r2SCAN+SOC run on orthorhombic Sr2Ag (space group Pnnm, no. 58), pressurized to 2 GPa finished: calculated VBM–CBM gap = 0.00 eV